PET-MAD (a learned potential) predicts that O hopping along O-Si⁴⁺-O at a Si(001)/SiO2 interface, model A (around 20: Si-O-Si 144° and 132°) with charge +1 has a reaction energy ΔE for the diffusion step of -0.0448 eV and an Em of 0.783 eV.